r2SCAN+rVV10 run on α-cristobalite SiO2(101) with 4.9 single silanols per nm², band of the bend of OH bonded to Hf and Si (the higher in wavenumber of 2 such; one mode per cell) at the reacting site before the step Hf-O-H* + SiMe3(NMe2) → Hf-O-SiMe3* + HNMe2 (earlier: HfCl4 binds at O-H and loses Cl as HCl, then H2O replaces the grafted group's Cl with OH, releasing HCl (three times)), 1.6 nm² cell (remark: such values missed their lab check in r2SCAN+rVV10) finished: harmonic frequency = 1005 cm⁻¹